Formula, Space group, System, Method, Remark, Result
ZrPdSi, Pnma, "As substituting for Si, 1 in 8", r2SCAN meta-GGA, -, "a 6.638 angstrom; lattice parameter b 3.916 angstrom; lattice parameter c 7.622 angstrom; ⟨dNN⟩ (dopant site, 9-fold coordination) 2.716 angstrom; change in cell volume per atom 0.604 %"
Zr₂AuZn, "P4/mmm, tetragonal", "neutral Au on the Zn site, 32-atom supercell, referenced to the pure elements", DFT (PBEsol), -, formation energy -0.4 eV
GeSiC, "P3̄m1, trigonal", -, GFN1-xTB (tight binding), -, "near-Fermi-level density of states (DOS, window half-width ≈ 0.4 eV) 0.155 states/eV per atom"
r-TiAl₂ (001), -, 12.1 Å thick, MACE-MPA-0 (machine-learned potential), -, γ_surf 1.7 J/m²
2Ha-tantalum(IV) selenide, -, "substitutional Sn impurity at the Se site, substitution level 1/16", r2SCAN+D3(BJ), "doubtful: the cells may differ in a second way, such as a distortion that only some of them made, so their differences needn't come from the stated change", "near-Fermi-level density of states (DOS, window half-width ≈ 0.4 eV) 0.534 states/eV per atom"
ordered ZnS₀.₆Se₀.₄ (010), "Imm2, orthorhombic", 9.7 Å thick, HSE06 hybrid DFT, -, computed VBM–CBM gap 3.1 eV
K₂CaMgAs₂, "P4̄m2, tetragonal", "substitutional Si impurity at the As site, substitution level 1/8", HSE06 hybrid DFT, doubtful: it includes the strain energy of another functional's geometry, energy of substitution 2.9 eV
Mn₂Co₃Si (010), "Cmmm, orthorhombic", 17.9 Å thick, DFT (PBEsol), -, total magnetic moment per atom 1.5 μB per atom
Mg₃Y₄Ru₂ (110), "P2/m, monoclinic", 3.4 Å thick, HSE06 hybrid DFT, -, computed VBM–CBM gap 0.0 eV
Ta₅Nb₄Ru, "P4/mmm, tetragonal", -, HSE06 hybrid DFT, doubtful: it includes the strain energy of another functional's geometry, formation energy -0.1 eV per atom
Cs2PtF4Cl2, I4/mmm, "(100) surface, 7.0 Å film", SevenNet-0 (machine-learned potential), -, γ_surf 0.1 J/m²
ordered Ga₀.₈₇₅Al₀.₁₂₅Sb, "Pmm2, orthorhombic", "neutral Ga vacancy defect (site 3 of 5), 32-atom supercell, referenced to the pure elements", SevenNet-l3i5 (machine-learned potential), -, formation energy 1.1 eV
InGaAlP₃, "P2₁, monoclinic", "neutral Ga vacancy defect, 24-atom supercell, referenced to the pure elements", DFT (PBEsol), -, formation energy 4.2 eV
ordered WS₀.₂₅Te₁.₇₅, "Pm, monoclinic", "neutral W vacancy defect (site 3 of 4), 24-atom supercell, referenced to the pure elements", optB88-vdW, doubtful: it includes the strain energy of another functional's geometry, formation energy 2.2 eV
Zr5VRu4, P4/mmm, "(110) surface, 6.8 Å film", DFT (PBEsol), doubtful, γ_surf 2.2 J/m²
Hf₄Ti₂Si₃Ge, "Amm2, orthorhombic", -, PET-OMat-S (machine-learned potential), -, formation energy -0.8 eV per atom
Sr₃InCrO₆, "R3̄c, rhombohedral", "substitutional Tl impurity at the In site, substitution level 1/4", vdW-DF2, not the ground state, total magnetic moment per cell 12 μ_B; largest local magnetic moment (spin contribution) 2.632 μ_B
ZrWTi3C5, R3m, "neutral C vacancy (site 1 of 5), 40-atom cell", HSE06 hybrid DFT, -, "near-Fermi-level density of states (DOS, window half-width ≈ 0.4 eV) 0.209 states/eV per atom"
Pt₂NiCu₉, "Cmmm, orthorhombic", -, HSE06 hybrid DFT, -, "near-Fermi-level density of states (DOS, window half-width ≈ 0.4 eV) 0.291 states/eV per atom"
CaNbRh₂, -, "slab model of the (110) surface, ~9 Å thick, indexed on the ordered crystal's axes, outermost Ca replaced by Sr", r2SCAN meta-GGA, -, work function Φ 3.1 eV
BC8 elemental silicon, -, "Ti on a lattice site, substitution level 1/64", r2SCAN meta-GGA, -, computed energy gap between occupied and unoccupied states 0.036 eV
Cu3SbSe4, Pmm2, -, HSE06 hybrid DFT, -, "near-Fermi-level density of states (DOS, window half-width ≈ 0.4 eV) 0.344 states/eV per atom"
Ti₈C₂N₃ (110), "C2/m, monoclinic", 10.2 Å thick, HSE06 hybrid DFT, -, work function Φ 3.2 eV
Ga₆Ge₅, "R3̄c, rhombohedral", "neutral Ga self-interstitial, 44-atom supercell", r2SCAN meta-GGA, doubtful: the result may have an error that comes from the set-up or the analysis, maximum host-atom displacement 1.826 angstrom